Simulation summary

Q: What does DFT-r2SCAN give for rhombohedral NiCu3 (space group R-3m)?
A: The reflectance (450 nm) is 59 %, the reflectance (550 nm) is 65 %, the reflectance (633 nm) is 68 % and the reflectance (650 nm) is 68 %.

Q: What does DFT-r2SCAN give for orthorhombic CeAm2N3 (space group Immm)?
A: The reflectance (450 nm) is 34 %, the reflectance (550 nm) is 26 %, the reflectance (633 nm) is 24 % and the reflectance (650 nm) is 23 %.

Q: What does r2SCAN+rVV10 give for trigonal Bi2Sn5S8 (space group P-3m1)?
A: The reflectance (450 nm) is 57 %, the reflectance (550 nm) is 50 %, the reflectance (633 nm) is 50 % and the reflectance (650 nm) is 49 %.

Task: estimate the DFT-r2SCAN result for hexagonal Zr4BiAs2P (space group P-6m2).
Answer: reflectance (450 nm) 45 %, reflectance (550 nm) 51 %, reflectance (633 nm) 55 % and reflectance (650 nm) 56 %

Task: estimate the DFT-r2SCAN result for tetragonal ScRh2Al (space group P4/mmm).
Answer: reflectance (450 nm) 47 %, reflectance (550 nm) 47 %, reflectance (633 nm) 50 % and reflectance (650 nm) 51 %

Q: What does DFT-r2SCAN give for Sr3Al2Si4 (space group C2/m)?
A: The reflectance (450 nm) is 39 %, the reflectance (550 nm) is 29 %, the reflectance (633 nm) is 28 % and the reflectance (650 nm) is 29 %.

Q: What does DFT-r2SCAN give for BaMg9Ga3 (space group C2/m)?
A: The reflectance (450 nm) is 76 %, the reflectance (550 nm) is 76 %, the reflectance (633 nm) is 76 % and the reflectance (650 nm) is 76 %.

Q: What does DFT-r2SCAN give for trigonal ZrTi3As4 (space group P3m1)?
A: The reflectance (450 nm) is 43 %, the reflectance (550 nm) is 45 %, the reflectance (633 nm) is 48 % and the reflectance (650 nm) is 48 %.

Task: estimate the r2SCAN+rVV10 result for hexagonal Fr5Pt3N3 (space group P-62m).
Answer: reflectance (450 nm) 33 %, reflectance (550 nm) 35 %, reflectance (633 nm) 35 % and reflectance (650 nm) 35 %

Q: What does DFT-r2SCAN give for tetragonal LaRhPdSbAs (space group P4/nmm)?
A: The reflectance (450 nm) is 38 %, the reflectance (550 nm) is 42 %, the reflectance (633 nm) is 40 % and the reflectance (650 nm) is 41 %.

Task: estimate the DFT-r2SCAN result for tetragonal Sr2PdGa3Sn4 (space group P-4m2).
Answer: reflectance (450 nm) 58 %, reflectance (550 nm) 56 %, reflectance (633 nm) 57 % and reflectance (650 nm) 57 %

Q: What does DFT-r2SCAN give for orthorhombic TiW4B6 (space group Cmmm)?
A: The reflectance (450 nm) is 51 %, the reflectance (550 nm) is 59 %, the reflectance (633 nm) is 64 % and the reflectance (650 nm) is 65 %.

Task: estimate the DFT-r2SCAN result for V6NiAs (space group Pm-3).
Answer: reflectance (450 nm) 61 %, reflectance (550 nm) 65 %, reflectance (633 nm) 67 % and reflectance (650 nm) 68 %

Task: estimate the DFT-r2SCAN result for rhombohedral Mn2RhN (space group R3m).
Answer: reflectance (450 nm) 52 %, reflectance (550 nm) 54 %, reflectance (633 nm) 59 % and reflectance (650 nm) 60 %

Task: estimate the DFT-r2SCAN result for tetragonal NiCu (space group I41/amd).
Answer: reflectance (450 nm) 60 %, reflectance (550 nm) 63 %, reflectance (633 nm) 68 % and reflectance (650 nm) 68 %

Q: What does DFT-r2SCAN give for orthorhombic Sc3Pd2Ga7 (space group Cmmm)?
A: The reflectance (450 nm) is 55 %, the reflectance (550 nm) is 57 %, the reflectance (633 nm) is 56 % and the reflectance (650 nm) is 57 %.

Task: estimate the DFT-r2SCAN result for rhombohedral Ba2LaMg9 (space group R-3m).
Answer: reflectance (450 nm) 59 %, reflectance (550 nm) 52 %, reflectance (633 nm) 62 % and reflectance (650 nm) 64 %

Q: What does DFT-r2SCAN give for tetragonal Pt5ZnGe (space group P4/mmm)?
A: The reflectance (450 nm) is 65 %, the reflectance (550 nm) is 62 %, the reflectance (633 nm) is 58 % and the reflectance (650 nm) is 59 %.

Q: What does DFT-r2SCAN give for YMgCu2Ge2 (space group P-3m1)?
A: The reflectance (450 nm) is 44 %, the reflectance (550 nm) is 43 %, the reflectance (633 nm) is 46 % and the reflectance (650 nm) is 45 %.

Q: What does DFT-r2SCAN give for V2CrRu (space group P4/mmm)?
A: The reflectance (450 nm) is 62 %, the reflectance (550 nm) is 61 %, the reflectance (633 nm) is 59 % and the reflectance (650 nm) is 58 %.

Task: estimate the r2SCAN+rVV10 result for tetragonal Y10C3Bi4 (space group I4/mmm).
Answer: reflectance (450 nm) 36 %, reflectance (550 nm) 27 %, reflectance (633 nm) 29 % and reflectance (650 nm) 30 %

Task: estimate the DFT-r2SCAN result for La4ZnAl3 (space group P4/mmm).
Answer: reflectance (450 nm) 68 %, reflectance (550 nm) 60 %, reflectance (633 nm) 58 % and reflectance (650 nm) 59 %

Q: What does DFT-r2SCAN give for tetragonal Ti2Ni9In (space group P4/mmm)?
A: The reflectance (450 nm) is 63 %, the reflectance (550 nm) is 65 %, the reflectance (633 nm) is 69 % and the reflectance (650 nm) is 69 %.

Task: estimate the DFT-r2SCAN result for Sr2Pt3AuAl4 (space group P-4m2).
Answer: reflectance (450 nm) 64 %, reflectance (550 nm) 68 %, reflectance (633 nm) 72 % and reflectance (650 nm) 72 %